First-principles data

## single adatom of Mo on Cu(111) with one quarter of its top-layer sites taken by Ge
r2SCAN+rVV10 results
remark: the added element's arrangement is assumed
shortest distance to an Cu atom at the transition state of the lowest-barrier hop: 2.54 Å
zTS − z_top(clean) for the lowest-barrier hop: 1.92 Å
Bader charge at the saddle point of the lowest-barrier hop: 0.45 e
absolute Hirshfeld spin moment of the adatom at the saddle point of the easiest hop: 4.30 μB